First-principles data

* rhombohedral Sc<sub>2</sub>CF<sub>2</sub> (R-3m): r²SCAN+D3(BJ) lowest zone-centre optic mode frequency (negative when imaginary) 175.7 cm-1
* rhombohedral hafnium disulphide (R-3m), under an applied pressure of 0.5 GPa: vdW-DF2 lowest zone-centre optic mode frequency (negative when imaginary) 121.1 cm-1
* Nb3Rh (Pm-3n), -2% biaxial strain in the (111) plane: MACE-MPA-0 (machine-learned potential) lowest zone-centre optic mode frequency (negative when imaginary) 104.3 cm-1
* rhombohedral LN (R3c), under biaxial strain of +2% in the (0001) plane: r2SCAN lowest zone-centre optic mode frequency (negative when imaginary) 145.6 cm-1, mean high-frequency relative permittivity 4.859, n<sub>avg</sub> (long-wavelength limit, mean over directions) 2.204, optical birefringence (extraordinary minus ordinary) -0.088 [experimental value: unstrained LiNbO3 (R3c): electronic permittivity 4.5 (single crystal, at 1060 nm, square of refractive index at 1.06 um), refractive index 2.15 (at 1300 nm), size of the birefringence 0.09 (single crystal, at 589 nm)]
* tetragonal MgRhZn (I4mm): PBEsol lowest zone-centre optic mode frequency (negative when imaginary) 171.7 cm-1, ab-plane electron-phonon resistivity at 300 K 12.22 μΩ-cm, phonon-limited resistivity along the c axis at 300 K 7.723 μΩ-cm, total EPC strength λ 0.227, electron mean free path at 300 K 14.25 nm
* trigonal Zr<sub>4</sub>TiNbN<sub>6</sub> (P3m1): PBEsol lowest zone-centre optic mode frequency (negative when imaginary) 98.23 cm-1
* trigonal Ga<sub>6</sub>N<sub>5</sub>As (P31m): GAM lowest zone-centre optic mode frequency (negative when imaginary) 116.3 cm-1
* orthorhombic AgNCO (Cmcm), under biaxial strain of -2% in the (100) plane: HSE06+D3 (remark: doubtful: it relaxed to a cell whose proportions differ from the given one's by over 8%) lowest zone-centre optic mode frequency (negative when imaginary) -25.88 cm-1